First-principles data

amorphous Si36N22C28H54 (SiCN:H, [H] = 39 at.%), reaction Si-CH3 + HBr → Si-Br + CH4 of one molecule with one Si-CH3 bond, one bond picked for low TS energy, initial length 1.88 Å, attacked Si coordination: 1 N + 3 C, leaving C coordination: 3 H + 1 Si (106°, 112°, 116° to the bond), values for the product
functional: r2SCAN+rVV10
remark: the glass is a bond-switching model
Bader charge on Si at the site of attack: 2.79 e
q_Bader(Br of the molecule): -0.71 e

hydrogenated amorphous silicon carbide (SiC:H) with 42% H (modelled as Si40C44H60), reaction Si-H + H2 → Si-H + H2 of one molecule with one Si-H bond, at one 1.48 Å bond picked as typical, with the attacked Si bonded to H at 1.48, C at 1.84, C at 1.88 and C at 1.95 Å, and the leaving H to 1 Si, in the product
functional: r2SCAN+rVV10
remark: the glass is a bond-switching model
Bader charge on Si at the site of attack: 2.71 e
Bader charge q of the attacking H from the incoming molecule: -0.67 e

borophosphosilicate glass with three B and two P to 14 Si (modelled as Si28B6P4O75), reaction Si-O + H2 → Si-H + H-O of one molecule with one Si-O bond, at one 1.62 Å bond picked for a low product, with the attacked Si bonded to 4 O, and the leaving O to 1 B and 1 Si at an angle of 121° to the bond, before the molecule comes
functional: r2SCAN+rVV10
remark: the glass is a bond-switching model
Bader charge on Si at the site of attack: 3.26 e
net Bader charge on the departing O: -1.61 e

amorphous porous organosilicate (SiCOH) with a 2:3 molar ratio of methyl groups to silicon (Si27C18O45H54 structural model), reaction Si-CH3 + HF → Si-F + CH4 of one molecule with one Si-CH3 bond, at one 1.84 Å bond picked for a low product, with the attacked Si bonded to 3 O and 1 C, and the leaving C to 3 H and 1 Si at angles of 109°, 111° and 113° to the bond, with the molecule beside it, before it reacts
functional: r2SCAN+rVV10
remark: the glass is a bond-switching model
Bader charge on Si at the site of attack: 3.15 e
net Bader charge on the departing C: -0.74 e
q_Bader(F of the molecule): -0.81 e
Bader charge on the transferred H atom: 0.74 e

organosilicate glass (SiCOH) with one methyl group to each Si (modelled as Si22C22O33H66), reaction Si-CH3 + HF → Si-F + CH4 of one molecule with one Si-CH3 bond, at one 1.85 Å bond picked for a low product, with the attacked Si bonded to 3 O and 1 C, and the leaving C to 3 H and 1 Si at angles of 110°, 110° and 113° to the bond, with the molecule beside it, before it reacts
functional: r2SCAN+rVV10
remark: the glass is a bond-switching model
Bader charge on Si at the site of attack: 3.14 e
net Bader charge on the departing C: -0.74 e
q_Bader(F of the molecule): -0.80 e
Bader charge on the transferred H atom: 0.74 e

FSG dielectric (SiOF) with [F] = 7 at.% (Si36F8O68), reaction Si-O + H2 → Si-H + H-O of one molecule with one Si-O bond, at the saddle point for breaking a typical 1.62 Å bond between the Si under attack (4 O neighbors) and the leaving O (2 Si neighbors, bond angle 150°)
functional: r2SCAN+rVV10
remark: the glass is a bond-switching model
Bader charge on Si at the site of attack: 3.22 e
net Bader charge on the departing O: -1.52 e
Bader charge q of the attacking H from the incoming molecule: -0.58 e
Bader charge on the transferred H atom: 0.54 e

hydrogenated amorphous silicon nitride (a-SiN:H, 20 at.% H, Si44N62H26 supercell), reaction Si-H + HF → Si-F + H2 of one molecule with one Si-H bond, at one 1.48 Å bond picked for a low transition state, with the attacked Si bonded to H at 1.48, N at 1.69, N at 1.72 and N at 1.78 Å, and the leaving H to 1 Si, with the molecule beside it, before it reacts
functional: r2SCAN+rVV10
remark: the glass is a bond-switching model
Bader charge on Si at the site of attack: 3.00 e
net Bader charge on the departing H: -0.68 e
q_Bader(F of the molecule): -0.80 e
Bader charge on the transferred H atom: 0.70 e

amorphous SiBCN with 8% H (modelled as Si28B24N54C8H10), reaction Si-N + H2O → Si-OH + H-N of one molecule with one Si-N bond, at one 1.72 Å bond picked as typical, with the attacked Si bonded to 3 N and 1 C, and the leaving N to 1 B and 2 Si at angles of 108° and 117° to the bond, with the molecule beside it, before it reacts
functional: r2SCAN+rVV10
remark: the glass is a bond-switching model; other bonds change too
Bader charge on Si at the site of attack: 2.99 e
net Bader charge on the departing N: -2.29 e
q_Bader(O of the molecule): -1.43 e
Bader charge on the transferred H atom: 0.63 e

P-doped amorphous SiO2 (PSG) with eight Si atoms for every P atom (simulation cell Si32P4O74), reaction Si-O + HF → Si-F + H-O of one molecule with one Si-O bond, single site picked for low TS energy, d(Si–O) = 1.63 Å, attacked Si coordination 4 O, leaving O coordination 2 Si, ∠Si–O–Si = 127°, results at the TS
functional: r2SCAN+rVV10
remark: the glass is a bond-switching model
Bader charge on Si at the site of attack: 3.28 e
net Bader charge on the departing O: -1.57 e
q_Bader(F of the molecule): -0.79 e
Bader charge on the transferred H atom: 0.70 e

SiOCN (amorphous, 11 at% H, model formula Si40O40N18C10H14), reaction Si-O + H2O → Si-OH + H-O of one molecule with one Si-O bond, at one 1.63 Å bond picked as typical, with the attacked Si bonded to 2 O, 1 N and 1 C, and the leaving O to 2 Si at an angle of 126° to the bond, in the product
functional: r2SCAN+rVV10
remark: the glass is a bond-switching model; the attacked bond doesn't fully break
Bader charge on Si at the site of attack: 3.08 e
net Bader charge on the departing O: -1.55 e
q_Bader(O of the molecule): -1.43 e
Bader charge on the transferred H atom: 0.70 e

hydrogenated amorphous silicon carbonitride (SiCN:H) with 21% H (modelled as Si46N32C26H28), reaction Si-H + H2O → Si-OH + H2 of one molecule with one Si-H bond, at one 1.46 Å bond picked as typical, with the attacked Si bonded to 1 H and 3 N, and the leaving H to 1 Si, with the molecule beside it, before it reacts
functional: r2SCAN+rVV10
remark: the glass is a bond-switching model; other bonds change too
Bader charge on Si at the site of attack: 2.98 e
net Bader charge on the departing H: -0.67 e
q_Bader(O of the molecule): -1.29 e
Bader charge on the transferred H atom: 0.60 e

amorphous SiO2 with one OH group per six Si atoms (Si36O75H6 model), reaction Si-O + H2 → Si-H + H-O of one molecule with one Si-O bond, at the saddle point for breaking a typical 1.61 Å bond between the Si under attack (4 O neighbors) and the leaving O (2 Si neighbors, bond angle 134°)
functional: r2SCAN+rVV10
remark: the glass is a bond-switching model
Bader charge on Si at the site of attack: 3.21 e
net Bader charge on the departing O: -1.54 e
Bader charge q of the attacking H from the incoming molecule: -0.60 e
Bader charge on the transferred H atom: 0.56 e

OSG (SiCOH) with one methyl group per three Si atoms (modeled as Si30C10O55H30), reaction Si-O + HF → Si-F + H-O of one molecule with one Si-O bond, prior to gas exposure, at one typical 1.61 Å bond between the Si to be attacked (bound to 4 O) and the leaving O (bound to 2 Si, bond angle 132°)
functional: r2SCAN+rVV10
remark: the glass is a bond-switching model
Bader charge on Si at the site of attack: 3.27 e
net Bader charge on the departing O: -1.63 e

glassy Si2N2O, reaction Si-N + HF → Si-F + H-N of one molecule with one Si-N bond, transition structure for attack on a 1.75 Å bond picked for a low-energy TS, target Si 4-fold coordinated by N, leaving N 3-fold by Si at 115° and 154° to the bond
functional: r2SCAN+rVV10
remark: a learned potential made the glass; the attacked bond doesn't fully break
Bader charge on Si at the site of attack: 3.09 e
net Bader charge on the departing N: -2.13 e
q_Bader(F of the molecule): -0.81 e
Bader charge on the transferred H atom: 0.58 e

glassy Zn2SiO4, reaction Si-O + H2O → Si-OH + H-O of one molecule with one Si-O bond, at one 1.62 Å bond picked for a low transition state, with the attacked Si bonded to 4 O, and the leaving O to 1 Si and 2 Zn at angles of 95° and 142° to the bond, at the transition state
functional: r2SCAN+rVV10
remark: a learned potential made the glass; other bonds change too; the attacked bond doesn't fully break
Bader charge on Si at the site of attack: 3.21 e
net Bader charge on the departing O: -1.46 e
q_Bader(O of the molecule): -1.33 e
Bader charge on the transferred H atom: 0.66 e

densified a-SiO2, reaction Si-O + H2O → Si-OH + H-O of one molecule with one Si-O bond, in the cleavage product of an individual 1.65 Å Si–O bond chosen for a low-lying transition state, target Si bearing 4 O, departing O shared by 2 Si, bridging angle 123°
functional: r2SCAN+rVV10
remark: the glass is a bond-switching model
Bader charge on Si at the site of attack: 3.26 e
net Bader charge on the departing O: -1.47 e
q_Bader(O of the molecule): -1.47 e
Bader charge on the transferred H atom: 0.66 e

glassy Na2Si2O5, reaction Si-O + H2O → Si-OH + H-O of one molecule with one Si-O bond, at one 1.58 Å bond picked as typical, with the attacked Si bonded to 4 O, and the leaving O to 1 Si and 3 Na at angles of 92°, 108° and 132° to the bond, in the product
functional: r2SCAN+rVV10
remark: a learned potential made the glass; other bonds change too; the attacked bond doesn't fully break
Bader charge on Si at the site of attack: 3.25 e
net Bader charge on the departing O: -1.46 e
q_Bader(O of the molecule): -1.46 e
Bader charge on the transferred H atom: 0.62 e

SiOₓ (amorphous, x = 1.5, cell formula Si44O66), reaction Si-Si + NH3 → Si-NH2 + H-Si of one molecule with one Si-Si bond, at one 2.34 Å bond picked as typical, with the attacked Si bonded to 2 O and 2 Si, and the leaving Si to 4 Si at angles of 96°, 97° and 104° to the bond, before the molecule comes
functional: r2SCAN+rVV10
remark: the glass is a bond-switching model
Bader charge on Si at the site of attack: 1.58 e
net Bader charge on the departing Si: 0.24 e

glassy ZrSiO4, reaction Si-O + H2O → Si-OH + H-O of one molecule with one Si-O bond, at one 1.64 Å bond picked as typical, with the attacked Si bonded to 4 O, and the leaving O to 1 Si and 2 Zr at angles of 113° and 132° to the bond, with the molecule beside it, before it reacts
functional: r2SCAN+rVV10
remark: a learned potential made the glass; other bonds change too
Bader charge on Si at the site of attack: 3.22 e
net Bader charge on the departing O: -1.51 e
q_Bader(O of the molecule): -1.35 e
Bader charge on the transferred H atom: 0.68 e

organosilicate glass (SiCOH) with CH2 as a quarter of its bridges (modelled as Si32C16O48H32), reaction Si-O + HBr → Si-Br + H-O of one molecule with one Si-O bond, at one 1.62 Å bond picked as typical, with the attacked Si bonded to 4 O, and the leaving O to 2 Si at an angle of 144° to the bond, before the molecule comes
functional: r2SCAN+rVV10
remark: the glass is a bond-switching model
Bader charge on Si at the site of attack: 3.27 e
net Bader charge on the departing O: -1.64 e

H-free amorphous silicon oxycarbide with 9 at.% C (Si42C10O64 model), reaction Si-C + NH3 → Si-NH2 + H-C of one molecule with one Si-C bond, at one 1.89 Å bond picked as typical, with the attacked Si bonded to 2 O and 2 C, and the leaving C to 4 Si at angles of 84°, 103° and 112° to the bond, at the transition state
functional: r2SCAN+rVV10
remark: the glass is a bond-switching model
Bader charge on Si at the site of attack: 3.07 e
net Bader charge on the departing C: -2.46 e
q_Bader(N of the molecule): -1.67 e
Bader charge on the transferred H atom: 0.32 e